Simulation summary

LDA gives rhombohedral Li4EuP2 [R-3m, No. 166] an absorption length at 30.4 nm (TDDFT) of 64.1 nm, an absorption length at 58.4 nm (TDDFT) of 35.4 nm, a reflectivity at 30.4 nm (TDDFT) of 0.21 %, a reflectivity at 58.4 nm (TDDFT) of 1.2 % and a 1/e absorption depth at 30.4 nm normalised to that at 58.4 nm of 1.8.
LDA gives hexagonal OsB [P6_3/mmc, No. 194] an absorption length at 30.4 nm (TDDFT) of 22.4 nm, an absorption length at 58.4 nm (TDDFT) of 4.5 nm, a reflectivity at 30.4 nm (TDDFT) of 1.72 % and a reflectivity at 58.4 nm (TDDFT) of 43.7 %.
r2SCAN gives Li2Al3O4N [R-3m] an absorption length at 30.4 nm (TDDFT) of 24.0 nm, an absorption length at 58.4 nm (TDDFT) of 4.9 nm, a reflectivity at 30.4 nm (TDDFT) of 1.03 % and a reflectivity at 58.4 nm (TDDFT) of 36.4 %.
r2SCAN predicts that hexagonal LiCl [P6_3/mmc, No. 194] has an absorption length at 30.4 nm (TDDFT) of 344.5 nm, an absorption length at 58.4 nm (TDDFT) of 11.0 nm, a reflectivity at 30.4 nm (TDDFT) of 0.28 %, a reflectivity at 58.4 nm (TDDFT) of 7.9 % and a 1/e absorption depth at 30.4 nm normalised to that at 58.4 nm of 31.4.